AgBiPtS2 [Cmc2_1], neutral S monovacancy | r2SCAN | change in total supercell magnetisation on introducing a vacancy: 0.00 μ_B
Hf3Zr5N8 (01-12) [R-3m] | r2SCAN | E_surf: 1.62 J m-2
PbTe2 [I4/mcm] | r2SCAN | B_0: 40 GPa
Cd15PdO8Te8 [C2] | r2SCAN | shear modulus μ: 15 GPa | elastic modulus: 41 GPa
BaCa7Sn16O40 [Cm], without spin polarization | HSE06 | computed bandgap: 3.15 eV
Ho2PSe (010) [Pmmn] | r2SCAN | work function: 2.80 eV
Y4BeI5 [C2/m] | r2SCAN+rVV10 | atomic volume: 32.4 Å³/atom
Rb2Pb2O3 [I213] | HSE06 | computed bandgap: 2.55 eV
HoAgSeS [P3m1] | DD-RSH-CAM (remark: 4f levels left out) | computed fundamental gap at the DD-RSH-CAM level: 3.15 eV
Sr2AgO3 [Immm] | r2SCAN | crystal density: 5.85 g cm⁻³ | energy above the convex hull of competing phases: -10 meV/atom | cohesive energy of the solid: 4.61 eV atom⁻¹ | DOS at the Fermi level: 0.10 per eV per atom
Ti2SiN [P6_3/mmc], dilute Se solute | PBEsol | heat of solution of selenium on the nitrogen sublattice: 2.64 eV | heat of solution of selenium on the nitrogen sublattice at the solubility limit: 3.91 eV | misfit volume of substitutional selenium on the nitrogen sublattice: 15.7 Å³
CuGaSnS4 [I-4] | HSE06+D3 | computed minimum vertical gap between the valence and conduction bands: 2.31 eV | computed E_gap with SO coupling: 2.31 eV | crystal density: 4.30 g cm⁻³ | energy above the convex hull of competing phases: 46 meV/atom
TiCoPt2 [P4/mmm] | r2SCAN | total magnetic moment per atom: 0.00 Bohr magnetons per atom
Na6PdPb2 [R-3m] | r2SCAN | formation energy from the elements: -0.20 eV atom⁻¹
ScInS3 [Cmc2_1] | optB86b-vdW | formation energy from the elements: -1.28 eV atom⁻¹
Ba4Zn [I4/mmm] | r2SCAN | atomic volume: 52.5 Å³/atom
AlZr4N3 [P6_3/mmc], face: (0 0 1), rich: N | r2SCAN | surface formation energy of the most stable termination of the (001) facet at the upper limit of the nitrogen chemical potential: 2.30 J m-2
Ag2MgGeTe4 [I-42m] | r2SCAN | atomic volume: 32.0 Å³/atom
FeSi-type OsSi [P2_13] | r2SCAN | shear modulus μ: 88 GPa | elastic modulus: 234 GPa
Zr48Be [P-31m], without spin polarization | r2SCAN | crystal density: 6.39 g cm⁻³ | cohesive energy of the solid: 5.61 eV atom⁻¹ | DOS at the Fermi level: 0.839 per eV per atom
ZrAsS [Immm] | r2SCAN+rVV10 | shear modulus μ: 73 GPa | elastic modulus: 179 GPa
CdZn4Te4Se [Imm2], Cl dopant on a Se site | r2SCAN+rVV10, against HSE06's band edges | donor ionisation energy (E_C − E_D): 0.27 eV | acceptor level above the VBM: 1.76 eV | deepest defect transition level, from the nearer of the VBM and CBM: 0.27 eV
Fe6Ga2N [P4/mmm] | r2SCAN | atomic volume: 11.6 Å³/atom
InNbO3 [C2/m] | a calculation of effective masses (r2SCAN on HSE06's structure, without spin-orbit coupling) | vertical energy spacing from the valence band edge to the next band below: 0.54 eV
Sr16CuCo7Te8O48 [P-1] | r2SCAN+U | atomic volume: 12.6 Å³/atom
wurtzite MgS [P6_3mc], without spin polarization | HSE06+D3 | computed bandgap: 4.72 eV
WMo7 [R-3m] | r2SCAN | shear modulus μ: 129 GPa | elastic modulus: 334 GPa
BiCrO3 [Pnma], (100) surface | r2SCAN+U | E_ads(NH3) on a metal or metalloid ion: -1.21 eV
NaSr3Zr4(AsO4)8 [P1] | r2SCANh | atomic volume: 15.0 Å³/atom
Ba2LaAg5S6 (20-1) [C2/m] | r2SCAN+rVV10 | E_surf: 0.68 J m-2
Fe3Ni12Ge (114) [P4/mmm] | r2SCAN | E_surf: 2.12 J m-2
Ba2PrTaO6 [R-3] | r2SCAN | atomic volume: 16.1 Å³/atom